First-principles data

first transition state in the aqueous cleavage of the Si-N bond of Si(OH)3-NHSi(OH)3 (a cluster model of silicon nitride) by water, 3 further explicit waters, in pure water, associative path; at this point: Si-O forms; ωB97M-V/SMD//B3LYP-D4; WBI(Si–N_leaving): 0.54; intrinsic atomic orbital partial charge on the central silicon atom: 1.88 e; IAO atomic charge on the departing N atom: -0.97 e; Si-O WBO (bond being formed): 0.18
a-Si₃N₄ surface bearing 4.3 NH₂ groups and 4.3 NH groups per nm², reaction W(CO)6 → W(CO)5* + CO, A = 1.16 nm² per cell; ωB97M-V//r2SCAN+rVV10 (remark: r2SCAN+rVV10 missed its lab check on barriers; its edge-sharing tetrahedra may be unusually reactive; one patch of a glass that a learned potential made; the slab has a lower form); ΔE‡ (from the adsorbed state): 1.39 eV; apparent barrier (transition state vs. separated reactants): 0.75 eV
gas-phase ion-pair dissociation e⁻ + FeCl₂(CO)₄ → FeCl(CO)₄⁺ + Cl⁻ + e⁻; PBE0-D3(BJ)//ωB97X-D3(BJ) (remark: not checked against measurements; a ground state's spin is unsure); 0 K thermochemical threshold energy: 7.11 eV
the reaction IrF2* → IrF* + F* on Al/Ir-terminated IrAl(110); optB88-vdW//rev-vdW-DF2 (remark: the same calculation in rev-vdW-DF2 missed its lab check; the surface itself rearranges); barrier height from the adsorbed reactant to the transition state: 0.43 eV
hydroxylated bixbyite In2O3(111), with 3.4 bridging OH per nm², band of the O-H stretch of OH bonded to three In (3 modes per cell) at the reacting site before the step O-H* + HfCl4 → O-HfCl3* + HCl, 1.8 nm² cell; DFT-PBEsol (remark: such values missed their lab check in r2SCAN+rVV10); ω_harm (intensity-weighted mean): 3687 cm^-1
O_i in amorphous InGaZnO₄ with a low mass density of 5.53 g/cm³, at a site where it rests at charge 0 as a peroxide ion, with O bonded to Zn at 1.89 Å, In at 2.10 Å, and O bonded to Ga at 1.88 Å, Zn at 2.13 Å, Fermi level at the conduction band minimum, against ½O2; HSE06 (relaxed in HSE06) (remark: a learned potential made the glass; not checked against measurements, and a related check on crystals missed; one site in one model); formation energy at charge 0: 1.09 eV
gas-phase DEA reaction e⁻ + PCl → P⁻ + Cl; PBE0-D3(BJ)//ωB97X-D3(BJ) (remark: not checked against measurements); 0 K thermochemical threshold energy: 2.71 eV
gas-phase reaction [LuCl3]2 → 2 LuCl3; r2SCAN-D4//PBE0-D3(BJ) (remark: not checked against measurements); 298 K dissociation enthalpy: 224.3 kJ mol⁻¹
F-terminated α-cristobalite SiO₂(101) (4.9 F nm⁻²), etch step (*O)2SiF2 + CF4(g) → (*O)SiF3 + *OCF3 (CF4 breaking the Si-O back bond; once the site has reacted with 1 HF), simulation cell of 1.63 nm²; HSE06-D3(BJ)//r2SCAN+rVV10 (remark: r2SCAN+rVV10 missed its lab check on barriers); intrinsic activation barrier (referenced to the adsorbed reactants): 3.63 eV; E(TS) − E(separated reactants): 3.49 eV; energy barrier for the reverse reaction: 2.76 eV; overall forward barrier (maximum energy rise between any two states in reaction order): 3.63 eV
amorphous ternary oxide containing indium and gallium in a mole ratio of 1 to 2, Ga atom (neighbours O at 1.80, 1.83, 1.87 and 1.92 Å; nearest metal Ga at 2.93 Å; 1.91 Å from the defect) at an O vacancy (charge +2; the missing O was bonded to 1 In and 2 Ga; nearest metals Ga at 1.7 Å, Ga at 1.9 Å, In at 2.2 Å, In at 3.2 Å and Ga at 3.5 Å); HSE06 on r2SCAN geometries (remark: such values missed their lab check; a learned potential made the glass); ⁷¹Ga QCC (C_Q): -18.4 MHz; η (EFG): 0.82
the reaction CH3NH2* → CH2NH2* + H* on Al/Ni-terminated NiAl(110); rev-vdW-DF2; TS C···H distance (bond cleavage): 1.54 Å; ν‡ (magnitude of the imaginary frequency, fixed slab): 1027 cm^-1; Q_ads^TS (Bader, net): -0.40 e; zero-point energy correction to the forward activation energy: -0.17 eV
amorphous indium gallium zinc oxide with an atomic ratio of In:Ga:Zn = 3:1:2, In atom (bonded to 4 O; 3.01 Å from the defect) at an O vacancy holding one H (charge -1; as H on metal; the missing O was bonded to 3 In; nearest metals In at 1.5 Å, In at 2.2 Å, Ga at 2.5 Å, In at 2.7 Å and In at 3.5 Å); DFT-r2SCAN (remark: not checked against measurements; a learned potential made the glass; it may ionize in a larger cell; metals trap two of the electrons, and in HSE06 such forms are almost never as stable as charge +1; includes a lasting rearrangement of the glass; without the cell's charged background, about 0.2 eV higher per unit of positive charge; with the core hole its sign may differ); initial-state In 1s core-level binding energy shift relative to the In average in the defect-free film: 0.17 eV; initial-state In 1s core-level binding energy shift relative to the same atom in the defect-free structure: 0.09 eV
gallium arsenide, interstitial hydrogen, charge -1, C3v symmetry, local vibrational mode: the 2nd highest of 2, a bend or wag of H across its bond to Ga, 2-fold degenerate; DFT-r2SCAN; harmonic frequency shift on replacing the defect's hydrogen with deuterium: -218.4 cm^-1; H/D wavenumber ratio in the harmonic approximation on deuteration of the defect: 1.406
Al_2 cluster on H-terminated 4H-SiC(0001) (one H per top-layer Si atom), most stable configuration found, no reaction with the surface; rev-vdW-DF2 (remark: the same calculation in r2SCAN+rVV10 missed its lab check; a cluster changed between flat and heaped in this method); Eb = [n E_adatom/slab − E_cluster/slab − (n − 1) E_slab]/n: 0.65 eV; dissociation energy for loss of one atom as an isolated adatom: 1.29 eV; energy per atom relative to the bulk metal: 2.30 eV; cluster binding energy per atom with respect to atoms in vacuum (> 0 if bound): 1.04 eV
gaseous NCl3, name: nitrogen trichloride; binary-encounter-Bethe (BEB) theory on Hartree-Fock orbitals with an ωB97M-V threshold (remark: not checked against measurements); electron-impact TICS at 100 eV: 10.4 Å²; electron-impact TICS at 200 eV: 8.19 Å²; electron-impact TICS at 500 eV: 4.77 Å²; electron-impact TICS at 1000 eV: 2.88 Å²
alpha-aluminum oxide, interstitial ruthenium, total magnetization (μB): 0 for q = +2, 1 for q = +1; HISS (remark: such barriers missed their lab check, and real ones can be far lower); Marcus electron-capture barrier, q = +2: 0.33 eV; nonradiative hole capture barrier in the Marcus approximation, charge state +1 before capture: 2.48 eV